Crystal & Symmetry & Case & Functional & Remark & Result \\
\hline
inverse Heusler Mn2FeAl & F-43m & - & PBEsol & doubtful & DOS near EF (about ±0.2 eV) 1.169 states/eV per atom; average band velocity magnitude at EF 1.130 10⁵ m/s; spin polarization around the Fermi energy 91.33 %; shear modulus (VRH average) 81.20 GPa; Young's modulus (Voigt–Reuss–Hill average) 211.0 GPa; C11 234.2 GPa \\
Mg5Ta3N8 (magnesium tantalum nitride) & #166 & neutral oxygen interstitial, simulation box of 32 atoms & HSE06 & - & DOS near EF (about ±0.4 eV) 0.128 states/eV per atom \\